Simulation summary

[r2SCAN+rVV10//rev-vdW-DF2] the reaction Ru(EtCp)(dmpd)* + H* → Ru(dmpd)* + EtCpH* on Ru(0001) precovered with 5.0 H per nm², 1.59 nm² cell, EtCpH: 1-ethylcyclopentadiene, dmpd: 2,4-dimethylpentadienyl (remark: the same calculation in rev-vdW-DF2 missed its lab check on clean surfaces' barriers; the search may have missed a lower arrangement of the layer; the path may rise further; only an estimate, as no saddle converged): activation barrier from the separately adsorbed reactants = 1.21 eV
[ωB97M-V/SMD//B3LYP-D4] hydrolysis of Si(OSiH₃)₂F–OSiH₃ (a cluster mimicking SiO₂) at the Si–O bond promoted by H₂SO₄(aq), with 3 extra water molecules treated explicitly, 1 mol L⁻¹ preassembled etchant, via an associative pathway (remark: this method missed its lab check): Gibbs energy barrier at 25 °C (largest rise from the reactants or any minimum reached first) = 75.2 kJ/mol, log10 of the Eyring rate per bond in s⁻¹ (25 °C, 1 mol/L of preassociated etchant) = -0.4
[r2SCAN+rVV10 on rescaled rev-vdW-DF2 geometries] one Ti atom replacing one Si atom 3.1 Å under the Si-terminated (111) face of TiSi₂ in the C54 structure, lattice parameters a < b < c (remark: the same calculation in rev-vdW-DF2 missed its lab check on pure metals; the clean surface is partly reconstructed): substitution energy (Ti taken from solid Ti, Si returned to solid Si) = 0.22 eV, segregation energy (from the like site 4.4 Å deep, negative if this site is favored) = -0.53 eV
[HSE06-D3(BJ)//r2SCAN+rVV10] amorphous Ta₂O₅ with 4.7 OH/nm², reaction [C4H9S]* + MoCl5 → Cl* + [C4H9S]MoCl4 at a full inhibitor layer of butanethiol (bound by BuSH + OH* → C4H9S* + H2O; 3.1 per nm²), 1.27 nm² supercell (remark: not checked against measurements; a higher saddle may lie on the way; from a constrained structure, not a true saddle; one patch of a glass that a learned potential made; other bonds change too; the products lie above the transition state; the slab has a lower form): transition-state energy (relative to the separated reactants) = -1.28 eV